DFT results

clean Si(001)-2×1, with its top layer of Ge, reaction SiH3CH3(g) → SiH2CH3* + H* (dissociative adsorption) at the two atoms of one dimer (bare Ge and bare Ge), 2.36 nm² cell; r2SCAN+rVV10; R(Si-Ge) in the transition-state geometry, new bond: 2.73 Å; R(H-Ge) in the transition-state geometry, new bond: 1.65 Å; R(Si-H) in the transition-state geometry, bond broken: 1.82 Å; lower bound on ν_imag at the transition state: 248 cm-1
adsorbate-free Ge(100) with p(2×2) dimer buckling, reaction SiH2Cl2 → SiH2Cl* + Cl*, 1.28 nm² cell; r2SCAN+rVV10; Si–Ge separation at the saddle point for the bond that forms: 2.79 Å; Cl–Ge separation at the saddle point for the bond that forms: 2.55 Å; Si–Cl separation at the saddle point for the bond that breaks: 2.23 Å; TS imaginary frequency (lower bound): 95 cm-1; ΔZPE‡ relative to the separated reactants: 0.00 eV